Computed values

Task: estimate the DFT (r2SCAN) result for Pb at the Σ5 (310)[001] symmetric tilt grain boundary in bcc Mo (substituting on the most compressed Mo site, one solute atom per 0.78 nm²) (remark: this method missed its lab check).
Answer: segregation energy from substitutional solution in bulk molybdenum (negative when the solute is bound) 0.00 eV

Q: What does r2SCAN ΔSCF on r2SCAN+rVV10 geometries give for a surface O atom (bonded to H and 2 Hf; level with the adsorbate-free surface's top heavy atom) beside reacted hexafluoroacetylacetone (enol) (split into C5HF6O2 (on Hf and O) and H (on O)) on clean (001)-oriented monoclinic HfO2 surface (surface coverage 0.95 nm⁻²) (remark: its lab check passed, but had no case like this; the surface is metastable, as it has a lower form; other products may be lower)?
A: The O 1s binding energy (referenced to the vacuum level of the adsorbate-free surface, calibrated to one measured line) is 537.66 eV, the EB(O 1s) − EB(substrate O 1s) is 1.62 eV, the O 1s XPS shift due to initial-state effects, measured from the substrate's own peak is 0.54 eV and the screening component of the substrate-referenced oxygen 1s binding-energy shift is 1.08 eV.

Task: estimate the HSE06-D3(BJ)//r2SCAN+rVV10 result for the reaction O-GaEt2* + OH → O-GaEt(OH)* + Et (ligand's substitution by a radical; following O-H* + GaEt3 → O-GaEt2* + C2H6; the grafted Ga is bonded to one O and one OH of the surface) on α-cristobalite SiO2(101) with 4.9 single Si-OH groups per nm² (lateral cell area of 1.63 nm²) (remark: not checked against measurements).
Answer: ΔE_rxn from the separated reactants to the separated products -1.64 eV, ΔE_rxn from the separated reactants to the separated products, at the most favourable site found -1.82 eV, energy of reaction from isolated reactants to adsorbed products, before any product desorbs -1.95 eV and desorption energy of the gaseous product 0.31 eV

Task: estimate the hybrid DFT (HSE06) result for the Mg-Si pair (MgSi–SiC) in 4H-carborundum (4H polytype, charge +3, spin 1/2, on the quasi-cubic site of C and the quasi-cubic site of Si, about Cs symmetry, nucleus: Si with 4 C at 1.82 to 1.97 Å, 1 Mg at 2.39 Å and 3 Si at 2.45 to 2.49 Å, part of the defect, 4.29 Å from the atom with the most spin).
Answer: Voronoi spin population of the atom 0.000 electrons and p-orbital spin population in the atom's PAW sphere 0.001 electrons

Task: estimate the CCSD(T)//ωB97X-D3(BJ) result for the gas-phase ion-pair formation e⁻ + Co(CO)2(NO)(OH2) → Co(CO)(NO)(OH2)⁻ (as loosely held pieces) + CO⁺ + e⁻ (remark: not checked against measurements; some of this molecule's thresholds have a large triples correction).
Answer: thermochemical threshold at 0 K 14.33 eV

Q: What does DFT (r2SCAN) give for a Ba-for-Ta substitution (BaTa) in ferroelectric lithium metatantalate?
A: The Bader charge on Ba for defect charge state q = +3 is 1.64 e, the Bader charge on Ba for defect charge state q = +1 is 1.61 e, the Bader charge on Ba for defect charge state q = -1 is 1.57 e and the Bader charge on Ba for defect charge state q = -3 is 1.53 e.

Task: estimate the r2SCAN + harmonic transition-state theory result for vacant O site near the junction of SiO2 with the (001) surface of Ge (0.5 Å into the amorphous SiO2 from interface 1, total charge 0, reaction: Si-Ge + H2 → Si-H + H-Ge) (remark: one path at one site in one model; an end point may not be fully relaxed; may include a change elsewhere in the stack; more than one step, with one saddle converged; only H's modes are counted; no tunnelling; not checked against measurements).
Answer: kr,H/kr,D at 125 °C 1.6 and kr,H/kr,D at 400 °C 1.4

Task: estimate the B3LYP-D4/C-PCM result for the first transition state in the aqueous cleavage of the Si-Si bond of SiH(OSiH3)(SiH3)-SiH3 (a cluster model of silicon's native oxide) by water (helped by H3PO4) (3 further explicit waters, etchant at 1 mol/L, associative path; at this point: Si-O forms and H transfer).
Answer: Si-Si bond distance (bond to the leaving group) 2.425 Å, imaginary frequency magnitude 88 cm^-1, forming Si–O bond distance 1.862 Å and entering group–reaction centre–leaving group angle 89 °

Q: What does PBE0-D3(BJ)/SMD//B3LYP-D4 with 12 explicit outer waters give for the aqueous equilibrium [Hf(H3SiO4)(OH)(H2O)5]²⁺ ⇌ [Hf(H3SiO4)(OH)2(H2O)3]⁺ + H2O + H⁺ (ligand, in any protonation state: silicate) (remark: the same calculation in ωB97M-V/SMD missed its lab check; the method's mean absolute error on like measurements is 2.2 log units)?
A: The pK_a at 25 °C is -2.7.

Q: What does r2SCAN on HSE06 geometries give for the H-H pair (H_i–H_i) in cubic yttrium sesquioxide (charge +1, spin 1/2, about C1 symmetry, nucleus: O with 4 Y at 2.26 to 2.32 Å and 1 H at 2.43 Å, 2.43 Å from the atom with the most spin) (remark: this charge is never the stable one)?
A: The e²qQ/h for ¹⁷O is -1.31 MHz and the Voronoi spin population of the atom is 0.072 electrons.

Task: estimate the RPBE ΔSCF on r2SCAN+rVV10 geometries result for a Ti atom (in C4H12N2Ti; bonded to 2 N, and to 3 W of the surface) of the adsorbed product of the step Ti(NMe2)3* → Ti(NMe2)2* + NMe2* (earlier: Ti(NMe2)4 dissociates at its bond to NMe2) on pristine tungsten (110) substrate (surface coverage 0.88 nm⁻²) (remark: its lab check passed, but had no case like this; its calibration, in a metal, may not carry over; the product may have lower forms; less sure for a transition metal in a compound).
Answer: Ti 2p3/2 binding energy (referenced to the Fermi level, calibrated to one measured line) 454.04 eV

Task: estimate the DFT (r2SCAN) result for an O atom (bonded to 1 In and 2 Ga; 2.84 Å from the defect) at an O vacancy holding two H (charge 0; as two H on metals; the missing O was bonded to 3 Ga; nearest metals Ga at 1.9 Å, Ga at 2.0 Å, Ga at 2.1 Å, Ga at 3.7 Å and Ga at 3.9 Å) in amorphous ternary oxide containing indium and gallium in a mole ratio of 1 to 5 (remark: not checked against measurements; a learned potential made the glass; with the core hole its sign may differ).
Answer: initial-state O 1s core-level binding energy shift relative to the O average in the defect-free film -0.30 eV and change in the atom's initial-state O 1s binding energy on introducing the defect 0.16 eV

Q: What does PBEsol+SOC + Landauer transport give for the N-terminated rock-salt TaN(111)/fcc Ir(111) interface (bottom layer named first, 3:4 surface-cell coincidence, residual strain ≤ 0.5%, close-packed rows at 30° to those of the preceding crystal) (remark: the same calculation in r2SCAN missed its lab check on sharp joins of pure metals; an idealized interface; a layer is distorted or partly rebuilt)?
A: The RA is 7.23 fΩ m², the mean electron reflection probability 1 − ⟨T⟩, incident from the bottom TaN lead is 91.9 %, the average probability that an electron coming from the upper Ir is reflected is 93.0 % and the Landauer conductance per unit area is 0.1280 ×10¹⁵ S/m².

Q: What does optB88-vdW//rev-vdW-DF2 give for HfBr3* dissociation to HfBr2* + Br* over Si-terminated HfSi(210) (lattice constants b < c < a) (remark: this method puts whole depositions too far uphill)?
A: The ΔE of reaction with adsorbates at infinite separation is 0.50 eV.

Q: What does r2SCAN+rVV10//rev-vdW-DF2 give for loss of one H atom from adsorbed CH3N(CH2)CH2 to the surface, forming CH3N(CH)CH2* and H*, on Al-terminated NiAl(100) (remark: the same calculation in rev-vdW-DF2 missed its lab check)?
A: The reaction barrier measured from the adsorbed reactant is 1.29 eV.

Task: estimate the r2SCAN ΔSCF on r2SCAN+rVV10 geometries result for a surface Ru atom (bonded to O and 9 Ru, and to N of the adsorbate; 1.0 Å below the adsorbate-free surface's top heavy atom; one of 2 alike) beside intact adsorbed Mo(NtBu)2(NMe2)2 on Ru(0001)-p(2×2)-O (θ = 1/4, hcp sites) (surface coverage 0.57 nm⁻²) (remark: its lab check passed, but had no case like this).
Answer: Ru 3d5/2 binding energy (referenced to the Fermi level, calibrated to one measured line) 280.12 eV, EB(Ru 3d5/2) − EB(substrate Ru 3d5/2) 0.13 eV, Ru 3d5/2 XPS shift due to initial-state effects, measured from the substrate's own peak 0.21 eV and screening component of the substrate-referenced ruthenium 3d5/2 binding-energy shift -0.08 eV